amorphous In-Ga-Zn oxide (In:Ga:Zn = 1:2:1), O atom (bonded to 2 Ga and 2 Zn; 2.72 Å from the defect) at an O vacancy holding one H (charge -1; as H on metal; the missing O was bonded to 2 Ga and 1 Zn; nearest metals Ga at 1.4 Å, Ga at 2.1 Å, Zn at 2.6 Å, Ga at 2.9 Å and Ga at 3.1 Å) / HSE06 on r²SCAN geometries (remark: such values missed their lab check; a learned potential made the glass; it may ionize in a larger cell; metals trap two of the electrons, and in HSE06 such forms are almost never as stable as charge +1) / ¹⁷O quadrupole coupling constant (C_Q) 2.08 MHz